Computed values

Compound  Space group  Theory  Magnetic moment [μB per atom]
In1 Li2 Pd1  No. 216  r2SCAN+rVV10  0.00
Ba1 F1 P1 Zn1  No. 129  r2SCAN+rVV10  0.00
Mg6 Ni1 O8  No. 225  r2SCAN+U  0.00
Ir1 La1 Sn1  No. 189  r²SCAN  0.00